DFT results

1. SrAl₂(PO₄)₂F₂ (P2₁2₁2₁): r2SCAN powder d 0.04 pm/V, largest d with pump and harmonic polarised alike 0.06 pm/V, Miller ratio 0.011 pm/V